Computed values

Compound, System, Method, Remark, "Orders of magnitude in uptake-rate ratio, oxidized TiN over SiOCH, at 150 °C"
"TiN(111), with a full layer of O in the places of the next N, and H on one O in three versus methylated amorphous SiO2 (a model of SiOCH), with 2.8 Si-CH3 and 1.4 OH per nm²", "initial uptake of tricarbonyl(trimethylenemethane)ruthenium after the inhibitor bis(dimethylamino)dimethylsilane (100 Pa; a layer with a one-molecule gap in each cell wherever it stays, which leaves SiOCH with none), precursor gas at 10 Pa", transition-state theory on optB88-vdW//r2SCAN+rVV10 (no better than guessing on published processes), "r2SCAN+rVV10 missed its lab check on sticking probabilities; first steps on ideal surfaces, not a film's selectivity; one patch of a glass that a learned potential made; the slab may have a lower form; this approach missed its lab check on selectivity; uptake on SiOCH may be too low; uptake on oxidised TiN is rough", -4.4